## a-InGaO (In:Ga = 2:1), In atom (neighbours O at 2.12, 2.14, 2.15, 2.20, 2.21 and 2.22 Å; nearest metal Ga at 3.15 Å; 2.69 Å from the defect) at interstitial H (charge +1; as a hydroxyl; nearest metals In at 2.5 Å, In at 2.7 Å, Ga at 2.7 Å, In at 2.7 Å and In at 2.9 Å)
HSE06 on r2SCAN geometries results
remark: such values missed their lab check, which had only other elements; a learned potential made the glass; the sign means little, as η is near 1
¹¹⁵In quadrupolar coupling constant C_Q: -149 MHz
EFG asymmetry parameter η: 0.98

## amorphous Ga-Zn oxide (Ga:Zn = 2:1), O atom (bonded to 3 Ga; 3.31 Å from the defect) at an O vacancy holding two H (charge 0; as two H on metals; the missing O was bonded to 2 Ga and 2 Zn; nearest metals Ga at 2.2 Å, Ga at 2.4 Å, Zn at 2.5 Å, Zn at 2.6 Å and Ga at 3.6 Å)
LAK on r2SCAN geometries results
remark: such values missed their lab check; a learned potential made the glass
¹⁷O quadrupolar coupling constant C_Q: 5.19 MHz

## tungsten on the Ru sublattice at the Σ3 (111)[1-10] symmetric tilt grain boundary in RuAl with the CsCl structure, solute coverage of 6.49 nm⁻²
r2SCAN + Landauer transport results
remark: this method missed its lab check on pure metals' clean boundaries; may not be converged
ΔRA relative to the clean boundary: 1.22 fΩ m²
Sharvin-corrected specific resistance: 2.72 fΩ m²
mean probability of electron backscattering at the interface: 79.1 %
areal Landauer conductance: 0.2903 ×10¹⁵ S/m²

## polar Pca2₁ Hf0.5Zr0.5O2 containing Pr on 6.25% of cation sites together with compensating O-site vacancies on 1.56% of O sites, stress-free cell, one SQS of composition Hf15Zr15Pr2O63, uniform +P to -P reversal, polar ↔ spacer layers
r2SCAN+rVV10 results
remark: not checked against measurements
ΔE between final and initial polarization states, E_final − E_initial, with dopants kept on their original sites: 25.7 meV per formula unit
c-axis spontaneous polarization, half the polarization change on switching: 47.4 μC/cm²